First-principles data

Zr3GaC [Cmcm, No. 63]
functional: PBEsol
density of states within about 0.4 eV of the Fermi level: 0.684 states/eV per atom
highest zone-centre vibration of the computed cell: 566.8 cm⁻¹

LaCoGa6 [P4/mmm, No. 123], Ge substitutional on Ga (next to 2 Co and 3 Ga), substitution level 1/24
functional: HSE06
density of states within about 0.4 eV of the Fermi level: 0.261 states/eV per atom

ScCuB [Cmcm, No. 63], (1 0 0) surface plane, 5.1 Å thick layer
functional: r2SCAN+D3(BJ)-ATM
remark: doubtful
density of states within about 0.2 eV of the Fermi level: 0.550 states/eV per atom

Sc4AgZn2Al [R-3m], (10-10) surface, 4.1 Å film
functional: PBEsol
density of states within about 0.2 eV of the Fermi level: 1.261 states/eV per atom

Pt5Cu [P4/mmm, No. 123], neutral O interstitial, 24-atom cell, Pt-rich growth conditions
functional: HSE06
remark: doubtful: it includes the strain energy of another functional's geometry
formation energy: 2.10 eV

YbNi4As2 [P42/mnm, No. 136], (0 0 1) surface plane, 9.2 Å thick layer
functional: PBEsol
surface energy: 1.79 J/m²

Zr2N2Te [P63/mmc, No. 194]
functional: PBEsol
bulk modulus: 142 GPa

Na4AlGaF10 [C2/m, No. 12]
functional: HSE06
volume: 12.8 Å³ per atom

InGa3N2As2 [P3m1, No. 156], neutral In vacancy, 32-atom simulation cell
functional: r2SCAN
remark: doubtful: the moment doesn't fit the electron count, so bands are partly filled on this k-mesh
calculated gap between filled and empty levels: 0.000 eV

CaLa2Bi9 [P4/mmm], neutral Bi vacancy (site 1 of 4), 24-atom cell, from the pure elements
functional: PET-MAD-S 1.6 (machine-learned potential)
formation energy: -0.05 eV

Hf2TiInN [P4/mmm, No. 123], neutral In-on-Ti antisite, 30-atom simulation cell
functional: r2SCANh
remark: doubtful
net spin moment of the cell: 3 μB
largest spin moment on one atom: 0.527 μB

La6Ag5Al, slab model of the (010) surface, approximately 8 Å thick, {110} in cubic notation, with gold replacing the outermost silver
functional: HSE12s
work function: 2.97 eV